First-principles data

BaPdF5 (space group Immm) by DFT-LDA => density of states within about 0.2 eV of the Fermi energy 0.087 states/eV per atom